Simulation summary

As measured, Sr2TiO4 (I4/mmm) has a = 3.886, c = 12.592 Å (tetragonal layered perovskite, reference powder diffraction card, X-ray diffraction). rVV10 gives K2NiF4-type strontium orthotitanate a lattice constant a of 3.921 Å and a lattice constant c of 12.710 Å.
HSE06+D3 predicts that tetragonal CuN₃ (copper(I) azide) (space group I4₁/a) (remark: of the electrons alone, at long wavelengths) has a refractive index of 2.01 and a birefringence of 0.774.